Computed values

When an ordered monolayer of the silanetriol C11H24O3Si (O-H* + R-Si(OH)3 → O-Si(OH)2R* + H2O, R = undec-10-enyl) on α-cristobalite SiO2(101) with 4.9 Q³ silanols per nm² (2.45 × 10¹⁴ molecules/cm², 1 per cell) is calculated with rev-vdW-DF2 (remark: not checked against measurements; the silanes aren't cross-linked), the monolayer formation energy per molecule from the uncoated substrate and the vapor (negative values favorable) is -1.56 eV and the energy change per unit area on reaction of the gas with the uncoated surface (negative if energy is released) is -3.8 eV/nm².
When an ordered monolayer of the amine C12H27N (R-NH2 → RNH2*, R = dodecyl) on pristine TiN(100) (4.48 × 10¹⁴ molecules/cm², 2 per cell) is calculated with optB88-vdW on rev-vdW-DF2 geometries (remark: not checked against measurements), the monolayer formation energy per molecule from the uncoated substrate and the vapor (negative values favorable) is -2.21 eV.
When an ordered monolayer of the phosphonic acid C8H19O3P (R-PO(OH)2 → RPO3H* + ½ H2, R = octyl) on bare W(110) (3.54 molecules per nm², 1 per cell) is calculated with BEEF-vdW on rev-vdW-DF2 geometries (remark: not checked against measurements), the monolayer formation energy per molecule from the uncoated substrate and the vapor (negative values favorable) is -2.76 eV and the bare-substrate work function is 5.05 eV.
We ran BEEF-vdW on rev-vdW-DF2 geometries on an ordered monolayer of the phosphonic acid C11H25O4P (R-PO(OH)2 → RPO3H* + H*, R = 11-hydroxyundecyl, H* on a surface anion) on bare (-111) surface of the monoclinic polymorph of HfO2 (2.29 × 10¹⁴ molecules/cm², 1 per cell) (remark: not checked against measurements; protons moved, so the layer isn't quite the equation's product) and found that its monolayer formation energy per molecule from the uncoated substrate and the vapor (negative values favorable) is -3.69 eV.
When an ordered monolayer of the phosphonic acid C18H39O3P (R-PO(OH)2 → RPO3* + H2, R = octadecyl) on bare Cu(100) (4.51 molecules per nm², 2 per cell) is calculated with optB88-vdW on rev-vdW-DF2 geometries (remark: not checked against measurements), the monolayer formation energy per molecule from the uncoated substrate and the vapor (negative values favorable) is -3.19 eV.
We ran r2SCAN+rVV10 on rev-vdW-DF2 geometries on an ordered monolayer of the alcohol C8H18O (R-OH → RO* + ½ H2, R = octyl) on bare Ru(0001) surface (5.29 × 10¹⁴ molecules/cm², 1 per cell) (remark: not checked against measurements) and found that its monolayer formation energy per molecule from the uncoated substrate and the vapor (negative values favorable) is -1.38 eV and its bare-substrate work function is 5.17 eV.
When an ordered monolayer of the phosphonic acid C6H7O3P (R-PO(OH)2 → RPO3H* + H*, R = phenyl, H* on a surface anion) on pristine Cu2O(111) (4.84 × 10¹⁴ molecules/cm², 3 per cell) is calculated with rev-vdW-DF2 (remark: not checked against measurements; a non-stoichiometric surface may be more stable; not every molecule is bonded to the surface; protons moved, so the layer isn't quite the equation's product; includes a rearrangement of the surface), the monolayer formation energy per molecule from the uncoated substrate and the vapor (negative values favorable) is -2.19 eV and the energy change per unit area on reaction of the gas with the uncoated surface (negative if energy is released) is -10.6 eV/nm².
When an ordered monolayer of the alcohol C18H38O (R-OH → RO* + H*, R = octadecyl, H* on a surface anion) on pristine anatase TiO2(101) (3.45 × 10¹⁴ molecules/cm², 2 per cell) is calculated with optB88-vdW on rev-vdW-DF2 geometries (remark: not checked against measurements; protons moved, so the layer isn't quite the equation's product), the monolayer formation energy per molecule from the uncoated substrate and the vapor (negative values favorable) is -3.10 eV.
When an ordered monolayer of the thiol C12H26S (R-SH → RS* + H*, R = dodecyl, H* on a surface anion) on pristine AlN(10-10) (2.59 × 10¹⁴ molecules/cm², 2 per cell) is calculated with optB88-vdW on rev-vdW-DF2 geometries (remark: not checked against measurements), the monolayer formation energy per molecule from the uncoated substrate and the vapor (negative values favorable) is -4.35 eV.
When an ordered monolayer of the alkene C14H25F3 (Si-H* + R-CH=CH2 → Si-CH2CH2R*, R = 12,12,12-trifluorododecyl) on Si(111):H (1 H per topmost Si) (3.91 × 10¹⁴ molecules/cm², 2 per cell) is calculated with r2SCAN+rVV10 on rev-vdW-DF2 geometries (remark: not checked against measurements), the monolayer formation energy per molecule from the uncoated substrate and the vapor (negative values favorable) is -2.45 eV.
When an ordered monolayer of the carboxylic acid C13H10O2 (R-COOH → RCOO* + ½ H2, R = biphenyl-4-yl) on bare Mo(110) (3.58 molecules per nm², 1 per cell) is calculated with rev-vdW-DF2 (remark: not checked against measurements; a carboxylate has bent over, and binds through its carbon too), the monolayer formation energy per molecule from the uncoated substrate and the vapor (negative values favorable) is -2.90 eV and the energy change per unit area on reaction of the gas with the uncoated surface (negative if energy is released) is -10.4 eV/nm².
We ran rev-vdW-DF2 on an ordered monolayer of the thiol C6H6S (R-SH → RS* + ½ H2, R = phenyl) on bare Ag(111) surface (3.47 × 10¹⁴ molecules/cm², 1 per cell) (remark: not checked against measurements; without the metal adatoms that real thiolates bind) and found that its monolayer formation energy per molecule from the uncoated substrate and the vapor (negative values favorable) is -1.00 eV and its energy change per unit area on reaction of the gas with the uncoated surface (negative if energy is released) is -3.5 eV/nm².
We ran BEEF-vdW on rev-vdW-DF2 geometries on an ordered monolayer of the thiol C2H6S (R-SH → RS* + ½ H2, R = ethyl) on bare Au(111) surface (5.49 × 10¹⁴ molecules/cm², 2 per cell) (remark: not checked against measurements; without the metal adatoms that real thiolates bind; without the herringbone reconstruction) and found that its monolayer formation energy per molecule from the uncoated substrate and the vapor (negative values favorable) is -0.02 eV.
We ran optB88-vdW on rev-vdW-DF2 geometries on an ordered monolayer of the amine C8H19N (R-NH2 → RNH2*, R = octyl) on clean α-Al2O3(0001) surface (2.56 × 10¹⁴ molecules/cm², 1 per cell) (remark: not checked against measurements) and found that its monolayer formation energy per molecule from the uncoated substrate and the vapor (negative values favorable) is -2.72 eV.
We ran optB88-vdW on rev-vdW-DF2 geometries on an ordered monolayer of the phosphonic acid C12H27O3P (R-PO(OH)2 → RPO3H* + H*, R = dodecyl, H* on a surface anion) on bare wurtzite ZnO(10-10) (2.98 × 10¹⁴ molecules/cm², 1 per cell) (remark: not checked against measurements; protons moved, so the layer isn't quite the equation's product) and found that its monolayer formation energy per molecule from the uncoated substrate and the vapor (negative values favorable) is -4.45 eV.
When an ordered monolayer of the amine C6H7N (R-NH2 → RNH2*, R = phenyl) on bare Co(0001) surface (3.81 × 10¹⁴ molecules/cm², 2 per cell) is calculated with optB88-vdW on rev-vdW-DF2 geometries (remark: not checked against measurements), the monolayer formation energy per molecule from the uncoated substrate and the vapor (negative values favorable) is -1.19 eV.